First-principles data

compound & space group & case & experiment & theory & calculated band gap [eV] \\
\hline
Mo$_{3}$Ti$_{3}$C$_{4}$Si$_{2}$ & P3m1, No. 156 & +1.6% biaxial (0001) strain at constant perpendicular cell length & - & TPSS & 0.00 \\
scandium bismuth aluminum oxide (ScBiAl$_{2}$O$_{6}$) & R3, No. 146 & - & - & PBEsol & 2.94 \\
ScGaBN$_{3}$ & P3m1, No. 156 & fixed GaAlBN$_{3}$ cell & - & HSEsol & 3.86 \\
NiAs (nickel arsenide) & Fm$\bar{3}$m, No. 225 & - & NiAs (niccolite, P63/mmc): band gap 0 eV (metallic, no gap) & PBE & 0.00 \\